Simulation summary

compound & space group & theory & result \\
\hline
InSb$_{2}$Se & No. 12 & optB86b-vdW & density 6.24 g/cm³; energy above competing phases 61 meV/atom; states at Fermi level 0.22 per eV per atom \\
Al$_{4}$Ti$_{6}$C$_{7}$ & No. 187 & r2SCAN & density 4.10 g/cm³; energy above competing phases 52 meV/atom; cohesive energy 6.32 eV/atom; states at Fermi level 0.19 per eV per atom \\
Cs2BiTe2I & P-3m1 & r2SCAN+rVV10 & density 5.36 g/cm³; energy above competing phases 43 meV/atom; cohesive energy 2.80 eV/atom \\
tribarium tungstate & No. 15 & r2SCAN+U & density 7.04 g/cm³; energy above competing phases -30 meV/atom \\